DFT results

ordered Hf0.5Ti0.5O2 (I41/a, #88) by r2SCAN0 (remark: doubtful: it includes the strain energy of another functional's geometry) -> alloy formation enthalpy from the P42/nmc parent compounds HfO2 and TiO2 -71.02 meV/atom